Simulation summary

At the DFT-r2SCAN level, Ga diffusion along the Σ9 (221)[1-10] symmetric tilt grain boundary in fcc Al (remark: this method missed its lab check) shows an energy barrier for migration along [11̄0] of the pair formed by Ga on an Al site and an Al vacancy of 0.40 eV, an energy barrier for migration along [114̄] of the pair formed by Ga on an Al site and an Al vacancy of 0.48 eV, a diffusion barrier of the Ga interstitial or interstitialcy along [11̄0] of 0.45 eV and a diffusion barrier of the Ga interstitial or interstitialcy along [114̄] of 0.78 eV.